Calculated properties

Formula	Case	Functional	Remark	Result
Si–N bond rupture upon H$_{3}$PO$_{4}$ attack on the silicon nitride model compound Si(NH$_{2}$)$_{3}$-NH$_{2}$ in aqueous media	4 extra explicit H2O, [etchant] = 1 M, associative pathway	ωB97M-V/SMD//B3LYP-D4	this method missed its lab check; in ωB97M-V/SMD it lies below a neighboring minimum, so is no barrier from that side	Gibbs energy ΔG of transition state 3 (hydrogen transfer step) with respect to infinitely separated reactants at 25 °C -70.5 kJ mol⁻¹
reaction MoCp(NO)* → Mo(NO)* + (Cp)* on Mo(111)	-	optB88-vdW//rev-vdW-DF2	the same calculation in rev-vdW-DF2 missed its lab check	activation energy from the adsorbed reactant 0.59 eV
gaseous pyrazine	-	G0W0@ωB97X-D3(BJ)//ωB97X-D3(BJ)	-	E$_{B}$ of occupied level 1 (numbered from the HOMO, degenerate levels grouped) 9.9 eV; E$_{B}$ of occupied level 2 (numbered from the HOMO, degenerate levels grouped) 10.1 eV; E$_{B}$ of occupied level 3 (numbered from the HOMO, degenerate levels grouped) 11.7 eV; E$_{B}$ of occupied level 4 (numbered from the HOMO, degenerate levels grouped) 11.8 eV; E$_{B}$ of occupied level 5 (numbered from the HOMO, degenerate levels grouped) 14.0 eV; E$_{B}$ of occupied level 6 (numbered from the HOMO, degenerate levels grouped) 14.6 eV
the reaction AlH2(EtCp)* → AlH(EtCp)* + H* on Al/Co-terminated CoAl(110)	-	harmonic transition-state theory on RPBE//rev-vdW-DF2	an adsorbate's ring lies on the surface, and has nearly left its metal	lg(k$_{fwd}$/s⁻¹) at 200 °C 12.8; lg(k$_{fwd}$/s⁻¹) at 300 °C 12.9; lg(k$_{fwd}$/s⁻¹) at 400 °C 12.9; 300 °C reverse rate constant per site at unit coverages, log10(k/s⁻¹) 13.0
reaction Rh(acac)(cod)* + H* → Rh(cod)* + Hacac* on Rh(111) precovered with 5.1 H per nm²	1.57 nm² cell, Hacac: acetylacetone (enol), acac: acetylacetonate, cod: 1,5-cyclooctadiene	harmonic transition-state theory on optB88-vdW//rev-vdW-DF2	the same calculation in rev-vdW-DF2 missed its lab check on clean surfaces' barriers; a lower path, on which other bonds change too, may exist; may be too fast, as any rise to the separated fragments isn't counted	common logarithm of the rate constant of the forward reaction in s⁻¹ per site, at 200 °C and unit coverages 1.7; common logarithm of the rate constant of the forward reaction in s⁻¹ per site, at 300 °C and unit coverages 4.0; common logarithm of the rate constant of the forward reaction in s⁻¹ per site, at 400 °C and unit coverages 5.6
AbA BcB-stacked Janus bilayer WSSe (S-W-Se/Se-W-S)	ε$_{xx}$ = ε$_{yy}$ = -4%, atomic planes listed from the bottom, A/B/C for anions and a/b/c for cations	r2SCAN+rVV10	not checked against measurements	sheet density of electrons donated by the lower layer to the upper layer 0.58 ×10¹² cm⁻²
short-circuited Ru(0001)/Hf$_{0.5}$Zr$_{0.5}$O$_{2}$(111)/Ru(0001) capacitor with a polar Pca2_1 film	6 cation planes thick, ordered alloy, hcp Ru strained to fit the film, abrupt single-domain model, polarization counted from cubic fluorite, with Mo in place of all the outermost cations and 1 O added for each outermost cation at its top interface, polarized toward the top interface	r2SCAN+rVV10	not checked against measurements; rough, as the potential in the film isn't linear; the film became distorted at an interface	E$_{z}$ in the film (+z along the out-of-plane polarization) 2.3 MV/cm
gaseous Sn(dmae)2	name: bis(2-dimethylaminoethoxo)tin	PBE0-D3(BJ)//ωB97X-D3(BJ)	not checked against measurements	ionization energy without geometry relaxation 7.04 eV; adiabatic IP 6.70 eV